DFT results

- GeSi4C5 [I-4]: GFN1-xTB (tight binding) calculated minimum vertical band gap 2.500 eV
- wurtzite magnesium selenide: GW (G0W0@PBE) calculated minimum vertical band gap 4.058 eV; vs expt.: MgSe (zincblende, F-43m): band gap 4.0 eV